DFT results

- lyonsite-type Li2Zn2Mo3O12: r2SCAN+U compression modulus 65 GPa
- Pb3ZrTi2O9 (space group Pmm2): r2SCAN+U first-step weight loss due to O2 release 1.7 %
- Bi2Ti2O7 (space group Fd-3m): HSE06 calculated minimum vertical gap between the valence and conduction bands 3.90 eV; vs measured: band gap 3.0 eV
- Y3Pd2Ag3 (0 4 1) (space group Cmcm): r2SCAN+rVV10 work function 3.37 eV
- NdCoGa (space group Pnma): r²SCAN (remark: 4f moments left out) magnetic moment 0.00 μB per atom
- zircon-type NbBO4: HSE06 calculated Eg 4.29 eV
- BiMg2O4 (space group Fd-3m): r²SCAN elongation of the Wulff shape 1, Wulff shape flatness 1, weighted surface energy of the Wulff shape 0.906 J m-2, energy of formation of a 5 nm nanocrystal -2.027 eV atom⁻¹, sphericity of the equilibrium crystal shape 0.96
- Li3BN2 (space group P42/mnm): r²SCAN mass per unit volume 1.77 g/cm³, signed distance to the hull of all other phases (positive above) -208 meV atom⁻¹, atomisation energy per atom 4.37 eV atom⁻¹; vs measured: Li3BN2 (α, tetragonal, P42212): density 1.75 g/cm³ (experimental density)
- NaGe2N3 (space group Cmc2_1): r2SCAN+rVV10 compression modulus 155 GPa
- Ag2CdSiSe2S2 (space group C2), sulfur-site nitrogen (N_S): the study of a defect (r2SCAN, against HSE06's band edges) formation energy of the defect with the Fermi level at mid-gap, under growth conditions that favour it 2.65 eV
- Ti6O2N (11-22) (space group P-31m): r²SCAN E_surf 2.22 J m-2
- Ba5Sb2O2 (space group C2/m): r²SCAN mass per unit volume 5.18 g/cm³, signed distance to the hull of all other phases (positive above) 89 meV atom⁻¹, atomisation energy per atom 4.25 eV atom⁻¹